Computed values

According to MS2, cubic LiZrIrSi [F4̄3m, cubic] has an electron effective mass of 0.45 m_e.
At the HSE06 level, orthorhombic Ti₃MoSi₂ [Fmm2, orthorhombic] (ε_[010] = +1%, uniaxial) shows a volume of 15.0 Å³/atom.
According to HSE06, orthorhombic HfZr₂MoN₄ [Pmmm, orthorhombic] (remark: doubtful: it includes the strain energy of another functional's geometry) has a formation energy of -1.40 eV/atom.
At the PBEsol level, CrNb2CN2 [Immm] (-3% biaxial strain in the (010) plane) shows a density of states within about 0.4 eV of the Fermi level of 0.479 states/eV per atom, a highest zone-centre vibration of the computed cell of 794.1 cm⁻¹, a largest spin moment on one atom of 1.766 μB, an energy relative to the unstrained cell of 41.51 meV/atom and a mean in-plane stress, positive in tension of -24.19 GPa.
At the HSE06 level, monoclinic Ba₃CoO₆ [C2/m, monoclinic] shows a largest spin moment on one atom of 1.711 μB.
According to LDA, cubic Ba₆SnS₈ [Fm3̄m, cubic] has a hole mass (harmonic mean over directions) of 0.769 m_e.
According to r2SCAN, BaMgAg2 [R-3m] has a resistivity at 300 K of 15.8 μΩ cm.
According to LDA, hexagonal Ir₂Si₃ [P6₃/mmc, hexagonal] has a volume of 15.0 Å³/atom.